Calculated properties

- Hf2NbTi3C6 (hafnium niobium titanium carbide) in C2/m, no. 12, -3.6% (001) biaxial strain, out-of-plane dimension fixed: r²SCAN density of states within about 0.4 eV of the Fermi level 0.179 states/eV per atom, energy relative to the unstrained cell 66.91 meV/atom, mean in-plane stress, positive in tension -29.34 GPa
- TaMo3S4Se4 in P3m1, no. 156, (0001) in-plane biaxial strain of -1%: GFN1-xTB (tight binding) (remark: doubtful: it relaxed to a cell whose proportions differ from the given one's by over 8%) density of states within about 0.4 eV of the Fermi level 0.271 states/eV per atom, energy relative to the unstrained cell 2.012 meV/atom, mean in-plane stress, positive in tension -1.750 GPa